DFT results

Q: What does r2SCAN meta-GGA give for the (111) surface of TiV6Ge in Pm-3?
A: The surface energy is 2.52 J/m^2.

Q: What does r2SCAN+U+rVV10 give for the (20-21) surface plane of Ca3Fe3SbSi2O14 in P321 (remark: may be polar)?
A: The surface energy is 1.36 J/m^2.

Task: estimate the r2SCAN meta-GGA result for the (111) surface of CdCr2Te4 in Fd-3m.
Answer: surface energy 0.56 J/m^2

Q: What does r2SCAN meta-GGA give for the (131) surface plane of Zr6C2N in C2/m?
A: The surface energy is 1.71 J/m^2.

Q: What does r2SCAN+rVV10 give for the (112) surface plane of MgBe2N2 in I4/mcm (remark: perhaps lowered by a distortion)?
A: The surface energy is 0.86 J/m^2.

Task: estimate the r2SCAN meta-GGA result for the (10-10) surface of Os in P63/mmc.
Answer: surface energy 3.70 J/m^2

Q: What does r2SCAN meta-GGA give for the (010) surface plane of CdGaON in Pca21?
A: The surface energy is 1.02 J/m^2.

Q: What does r2SCAN meta-GGA give for the (001) surface plane of ordered Pd3Ga0.5Al0.5 in P4/mmm?
A: The surface energy is 1.40 J/m^2.

Q: What does r2SCAN meta-GGA give for the (110) surface plane of Ag3Hg2In3Te8 in P-4?
A: The surface energy is 0.25 J/m^2.

Q: What does r2SCAN meta-GGA give for the (0001) surface of Fe7Pt6 in R-3m?
A: The surface energy is 1.98 J/m^2.

Task: estimate the r2SCAN meta-GGA result for the (11-23) surface plane of Zr3TaCo8 in R3m.
Answer: surface energy 2.47 J/m^2

Task: estimate the r2SCAN meta-GGA result for the (100) surface plane of LiSc3O4 in Pm-3m.
Answer: surface energy 1.16 J/m^2

Task: estimate the r2SCAN meta-GGA result for the (201) surface plane of URuSi in Pnma.
Answer: surface energy 1.81 J/m^2

Task: estimate the r2SCAN meta-GGA result for the (10-11) surface plane of Na3Pt7B2 in R-3m.
Answer: surface energy 1.29 J/m^2

Q: What does r2SCAN meta-GGA give for the (010) surface plane of BaHgS2 in Pmc21?
A: The surface energy is 0.48 J/m^2.

Task: estimate the r2SCAN meta-GGA result for the (111) surface plane of ZrTi2Sb in Cmcm.
Answer: surface energy 1.64 J/m^2

Task: estimate the r2SCAN meta-GGA result for the (10-13) surface of K3I2Br in P-3m1.
Answer: surface energy 0.17 J/m^2

Task: estimate the r2SCAN meta-GGA result for the (100) surface plane of Mn5O8 in C2/m.
Answer: surface energy 0.84 J/m^2

Task: estimate the r2SCAN+rVV10 result for the (10-1) surface plane of AgMn3Cl8 in C2/m.
Answer: surface energy 0.23 J/m^2

Q: What does DFT (PBEsol) give for the (012) surface of Sc2NiAs in P21/m (no spin)?
A: The surface energy is 1.22 J/m^2.

Q: What does r2SCAN meta-GGA give for the (30-32) surface plane of YPtIn in P-62m?
A: The surface energy is 1.22 J/m^2.

Q: What does r2SCAN meta-GGA give for the (10-17) surface plane of ZnIn2SnO6 in R3?
A: The surface energy is 1.21 J/m^2.

Q: What does r2SCAN meta-GGA give for the (0001) surface plane of Ba5CdAl5 in P-6m2?
A: The surface energy is 0.44 J/m^2.

Task: estimate the r2SCAN meta-GGA result for the (210) surface plane of B2 FeRh in Pm-3m.
Answer: surface energy 2.37 J/m^2

Task: estimate the r2SCAN meta-GGA result for the (111) surface plane of PbSc2Te4 in P2/m.
Answer: surface energy 0.26 J/m^2

Task: estimate the r2SCAN meta-GGA result for the (021) surface of BaMg5Au3 in Cmcm.
Answer: surface energy 0.77 J/m^2

Q: What does r2SCAN meta-GGA give for the (103) surface plane of YIr2Si2 in I4/mmm?
A: The surface energy is 1.87 J/m^2.

Q: What does r2SCAN+rVV10 give for the (11-21) surface of Cd5Te4S in P3m1?
A: The surface energy is 0.37 J/m^2.

Q: What does r2SCAN meta-GGA give for the (103) surface plane of Ti2V2Ni in I4/mmm (nonmagnetic calculation)?
A: The surface energy is 2.29 J/m^2.

Q: What does r2SCAN+rVV10 give for the (331) surface of LiSn in Fd-3m?
A: The surface energy is 0.21 J/m^2.

Task: estimate the r2SCAN meta-GGA result for the (210) surface of Nb3Te in Pm-3n.
Answer: surface energy 1.90 J/m^2

Task: estimate the r2SCAN meta-GGA result for the (0001) surface plane of TiCo4Al3 in R-3m.
Answer: surface energy 2.53 J/m^2